First-principles data

| compound | system | functional | remark | result |
|---|---|---|---|---|
| the reaction Ir(Me-amd)(CO)2* → Ir(Me-amd)(CO)* + CO* on Ir(111) precovered with 7.4 Si per nm² | 1.61 nm² cell, Me-amd: N,N'-dimethylacetamidinate | RPBE//rev-vdW-DF2 | the surface itself rearranges; the barrier may be far too high, as the path may not begin at the reactant's lowest pose | barrier height from the adsorbed reactant to the transition state 1.62 eV |
| reaction Rh(EtCp)(cod)* → Rh(cyclo[CH2CH2CHCHCH2CHCHCH])(EtCp)* + H* on Rh(111) precovered with 7.6 O per nm² | 1.57 nm² cell, cod: 1,5-cyclooctadiene | optB88-vdW//rev-vdW-DF2 | the same calculation in rev-vdW-DF2 missed its lab check on clean surfaces' barriers; includes a transfer of charge that depends on the cell, and is probably overstated; the layer has a lower arrangement that the search missed; the layer rearranges into a higher form than its reference, and a lower one may exist; the search may have missed a lower arrangement of the layer | barrier height from the adsorbed reactant to the transition state 1.09 eV |
| Si<sub>2</sub>H<sub>6</sub>* → SiH<sub>3</sub>SiH<sub>2</sub>* + H* on Mo(110) precovered with 7.1 F/nm² | 1.12 nm² cell | r2SCAN+rVV10//rev-vdW-DF2 | the same calculation in rev-vdW-DF2 missed its lab check on clean surfaces' barriers; the layer rearranges into a higher form than its reference, and a lower one may exist; an adsorbate has partly split; an adsorbed state may be short-lived; it may split as it lands | barrier height from the adsorbed reactant to the transition state 0.20 eV |
| TiBr<sub>4</sub>(ads) → TiBr<sub>3</sub>(ads) + Br(ads) on TiSi<sub>2</sub>(111) (C54 phase, Si termination, H precoverage 17.6 nm⁻²) | 1.36 nm² cell | optB88-vdW//rev-vdW-DF2 | the same calculation in rev-vdW-DF2 missed its lab check on clean surfaces' barriers; the surface itself rearranges; an adsorbed state may be short-lived; the layer has a lower arrangement that the search missed; the search may have missed a lower arrangement of the layer; may include a further rebuilding of the surface | barrier height from the adsorbed reactant to the transition state 0.86 eV |
| the reaction Al(N(CH3)2)3Cl* → Al(N(CH3)2)3* + Cl* on Al/Cu-terminated θ-CuAl2(101) | - | optB88-vdW//rev-vdW-DF2 | the same calculation in rev-vdW-DF2 missed its lab check; the surface itself rearranges | barrier height from the adsorbed reactant to the transition state 0.81 eV |
| W(CH<sub>3</sub>)<sub>6</sub>(a) → W(CH<sub>2</sub>)(CH<sub>3</sub>)<sub>5</sub>(a) + H(a) on Si-terminated t-WSi<sub>2</sub>(112) predosed to a coverage of 4.8 I atoms/nm² | 1.24 nm² cell | RPBE//rev-vdW-DF2 | the surface itself rearranges; the layer rearranges into a higher form than its reference, and a lower one may exist; a lower path, on which other bonds change too, may exist; only an estimate, as no saddle converged; the reactant is unbound in this method, so this means little | barrier height from the adsorbed reactant to the transition state 3.94 eV |
| reaction Ru(C2H5)Cp(CO)2* → Ru(C2H5)Cp(CO)* + CO* on Ru(0001) precovered with 7.5 CO per nm² | 1.59 nm² cell | r2SCAN+rVV10//rev-vdW-DF2 | the same calculation in rev-vdW-DF2 missed its lab check on clean surfaces' barriers | barrier height from the adsorbed reactant to the transition state 0.32 eV; E<sub>TS</sub> − E(gas-phase reactant) -2.61 eV; change in apparent activation energy relative to the clean surface, both measured from the gas phase 0.56 eV |
| the reaction Ru(acac)2(CO)2* → Ru(CH3C(O)CHC(CH2)O)(acac)(CO)2* + H* on Al/Ru-terminated RuAl(110) | acac: acetylacetonate | r2SCAN+rVV10//rev-vdW-DF2 | the same calculation in rev-vdW-DF2 missed its lab check; the slab's lower magnetic state isn't used | barrier height from the adsorbed reactant to the transition state 0.06 eV; E<sub>TS</sub> − E(gas-phase reactant) -3.63 eV |